Computed values

compound; space group; system; theory; remark; result
YSc₂InN; P4/mmm, No. 123; -; r²SCAN+rVV10; -; density of electronic states g(E) within roughly 0.2 eV on either side of the Fermi level 0.468 states/eV per atom
LiFe3C; Pm-3m; -; DFT-PBEsol; -; "density of electronic states g(E) within roughly 0.2 eV on either side of the Fermi level 0.791 states/eV per atom; spin polarisation near the Fermi level -81.54 %; Hill-averaged shear modulus G_H 89.45 GPa; Hill-averaged Young's modulus 232.8 GPa; elastic constant C11 379.1 GPa; elastic constant C12 103.4 GPa"
In3BN2As2; Cm; -; MS2; -; density of electronic states g(E) within roughly 0.2 eV on either side of the Fermi level 0.076 states/eV per atom
Fe₂ZrSi₂; I4/mmm, No. 139; -; DFT-PBEsol; -; density of electronic states g(E) within roughly 0.2 eV on either side of the Fermi level 0.811 states/eV per atom
Y₃GeN; Pm-3m, No. 221; -; DFT-PBEsol; -; density of electronic states g(E) within roughly 0.2 eV on either side of the Fermi level 0.554 states/eV per atom
Rh5Ge; C2/m; -; DFT (r2SCAN); -; density of electronic states g(E) within roughly 0.2 eV on either side of the Fermi level 1.120 states/eV per atom
Y₂In₂Ge₂N; I4/mmm, No. 139; -; MS2; -; density of electronic states g(E) within roughly 0.2 eV on either side of the Fermi level 0.348 states/eV per atom
Ca₂RhZnO₆; C2/m, No. 12; -; DFT-PBEsol; -; "density of electronic states g(E) within roughly 0.2 eV on either side of the Fermi level 0.414 states/eV per atom; spin polarisation near the Fermi level -10.72 %; largest atomic spin magnetic moment 1.209 μ_B"
BaPdSiGe2; I4mm; +0.75% biaxial strain in the (001) plane; DFT (LDA); -; density of electronic states g(E) within roughly 0.2 eV on either side of the Fermi level 0.392 states/eV per atom
Sc₄BiTe₃; Pmmm, No. 47; -; WC; -; density of electronic states g(E) within roughly 0.2 eV on either side of the Fermi level 0.702 states/eV per atom
Rb₂RuF₆; P-3m1, No. 164; at the lattice parameters of Cs₂RuF₆; DFT (LDA); -; "density of electronic states g(E) within roughly 0.2 eV on either side of the Fermi level 0.889 states/eV per atom; spin polarisation near the Fermi level -100 %; largest atomic spin magnetic moment 1.510 μ_B"
Ag₂Ge₃; P6₃/mmc, No. 194; -; rVV10; doubtful; density of electronic states g(E) within roughly 0.2 eV on either side of the Fermi level 0.560 states/eV per atom
MgScSn₆; P4/mmm, No. 123; -; LAK; doubtful; density of electronic states g(E) within roughly 0.2 eV on either side of the Fermi level 0.380 states/eV per atom
Ta7V; R-3m; -; DFT (LDA); -; density of electronic states g(E) within roughly 0.2 eV on either side of the Fermi level 1.435 states/eV per atom
MnPtCu₂; P4/mmm, No. 123; at 10 GPa; DFT (LDA); -; "density of electronic states g(E) within roughly 0.2 eV on either side of the Fermi level 0.509 states/eV per atom; mean Fermi speed 4.030 10⁵ m/s; spin polarisation near the Fermi level -36.13 %; largest atomic spin magnetic moment 3.578 μ_B; local orbital moment on the most magnetic species 0.021 μ_B"
ZrNi₅As; P4/mmm, No. 123; -; vdW-DF2; -; density of electronic states g(E) within roughly 0.2 eV on either side of the Fermi level 0.506 states/eV per atom